Simulation summary

Mg2TeSe (space group R3m) by r2SCAN and r2SCAN+rVV10 -> maximum polar LO phonon wavenumber 329 cm⁻¹
ReO2F3 (space group P21/c, #14) by r2SCAN and r2SCAN+rVV10 -> maximum polar LO phonon wavenumber 1080 cm⁻¹
NdSF (space group P4/nmm) by r2SCAN -> maximum polar LO phonon wavenumber 409 cm⁻¹
ScAlSe3 (space group Ama2) by r2SCAN and r2SCAN+rVV10 -> maximum polar LO phonon wavenumber 434 cm⁻¹
Cu2UO10P2 (space group C2/m, #12) by r2SCAN and HSE06 -> maximum polar LO phonon wavenumber 1216 cm⁻¹
SnCaBa (space group Pnma, #62) by r2SCAN -> maximum polar LO phonon wavenumber 178 cm⁻¹
NaMg2(SO3)2(OH)·H2O (space group P-1, #2) by r2SCAN and r2SCAN+rVV10 -> maximum polar LO phonon wavenumber 3672 cm⁻¹
TlV3O8 (space group P21/m) by r2SCAN -> maximum polar LO phonon wavenumber 1059 cm⁻¹
CsDyZnSe3 (space group Cmcm) by r2SCAN and r2SCAN+rVV10 -> maximum polar LO phonon wavenumber 245 cm⁻¹
LaAu2S4O16 (space group C2/m, #12) by r2SCAN and HSE06 -> maximum polar LO phonon wavenumber 1277 cm⁻¹
C6H15BrN3NaO3 (space group P31c, #159) by r2SCAN and r2SCAN+rVV10 -> maximum polar LO phonon wavenumber 3524 cm⁻¹
monoclinic GeP by r2SCAN and r2SCAN+rVV10 -> maximum polar LO phonon wavenumber 384 cm⁻¹